DFT results

With PBE+D3(BJ), we obtain for trigonal SnBiF (P3m1, no. 156) a volume of 21.7 Å3/atom.

With rigid-ion Morse (force field), we obtain for Ba2SrTi3O9 (Cmmm) (-2.4% uniaxial strain along [100]) a volume of 12.4 Å3/atom.

Calculations on trigonal WMoN₂ (P3̄m1, no. 164) ((112̄0) biaxial strain, ε = -2%) with SevenNet-0 (machine-learned potential) yield a volume of 10.1 Å3/atom.

Calculations on monoclinic InAl₃As₄ (P2/m, no. 10) with DFT (PBEsol) yield a volume of 19.4 Å3/atom.